Simulation summary

DFT-PBE gives MgCdO2 (space group No. 123) (remark: doubtful: it includes the strain energy of another functional's geometry) an energy of mixing from CdO and MgO in the Fm-3m structure of 132.1 meV/atom. DFT-PBE predicts that MgCd3O4 (space group No. 221) (remark: doubtful: the cell and its end members may not have kept one structure) has an energy of mixing from CdO and MgO in the Fm-3m structure of 94.89 meV/atom.